DFT results

* Si2CN4 [#41], Rh incorporated on the Si sublattice, with 6.25% rhodium: HSE06 (remark: doubtful: the cells may differ in a second way, such as a distortion that only some of them made, so their differences needn't come from the stated change) lattice parameter a 5.496 Å, unit cell dimension b 13.73 Å, c lattice constant 4.865 Å, doped-site bond distance d_avg, averaged over the 4 nearest neighbours 1.948 Å, relative change in volume per atom -1.530 %